crystal  space group  case  theory  remark  result
CuSc₂S  Cmcm, No. 63  (001) slab, 11.2 Å film  DFT-PBEsol  -  density of states N(E) averaged over approximately EF ± 0.2 eV 0.676 states/eV per atom
Al₃BN₂P₂  P3m1, No. 156  (112̄0) slab, 4.9 Å film  DFT-HSE06  -  calculated energy gap 2.21 eV
Sb₄Se₃  C2/m, No. 12  P on the Se site (site 3 of 3), 1 in 18  vdW-DF2  doubtful: it includes the strain energy of another functional's geometry  ΔE_sub 1.02 eV
GeSiC₃  Cm, No. 8  B on the C site (site 6 of 6), 1 in 18  DFT (LDA)  doubtful: it includes the strain energy of another functional's geometry  ΔE_sub -2.31 eV
YBr3  -  neutral Br-on-Y antisite in a sheet, 32-atom cell  DFT-PBEsol  -  ionization energy 6.52 eV
FeTa₂K₃O₉  P3̄m1, No. 164  neutral antisite Fe on the Ta sublattice, 30-atom cell  r2SCAN+rVV10  -  calculated widest band gap in the vicinity of the Fermi level 0.345 eV; calculated energy gap between occupied and unoccupied states 0.000 eV
Cd₃Mg₂Se₅  Cm, No. 8  Sb on the Se site (site 1 of 5), 1 in 15  DFT-r2SCAN  -  ΔE_sub 2.80 eV
BiSrNO₅  P1, No. 1  neutral vacant O site (site 5 of 6), 32-atom cell  DFT-HSE06  -  largest displacement of a host atom 0.233 Å
Al₂InP₂As  P6₃mc, No. 186  -  PET-OMat-S (machine-learned potential)  -  formation energy per atom -0.42 eV atom⁻¹
Sc4O  Pm-3m  W substituting for Sc (12-fold site), 1 in 32  DFT-r2SCAN  -  density of states N(E) averaged over approximately EF ± 0.4 eV 1.287 states/eV per atom
PdZrHfMg  P4mm, No. 99  (110) slab, 9.2 Å film  DFT-HSE06  doubtful: it includes the strain energy of another functional's geometry  surface energy per unit area 1.63 J/m²
VFr₂OF₅  I4mm, No. 107  -  DFT-PBEsol  -  volume per atom 21.0 Å³/atom
CuNb₂Si₂  Immm, No. 71  (010) slab, 12.9 Å film  DFT-PBEsol  -  work function 4.51 eV
Sn₂AsTe  P3̄m1, No. 164  neutral antisite Sn on the As sublattice (site 1 of 2), 36-atom cell  optB88-vdW  -  density of states N(E) averaged over approximately EF ± 0.4 eV 0.428 states/eV per atom
FeAsTe  P21/c  (110) surface, 8.2 Å film  EV93  -  net magnetic moment μ 0.59 μB per atom
MnCuSrSe₃  P2₁/m, No. 11  (010) slab, 3.9 Å film  PBEsol+SOC  -  density of states N(E) averaged over approximately EF ± 0.2 eV 0.389 states/eV per atom; highest spin magnetic moment among all atomic sites 3.557 Bohr magnetons; maximum absolute m_orb over all atomic sites 0.033 Bohr magnetons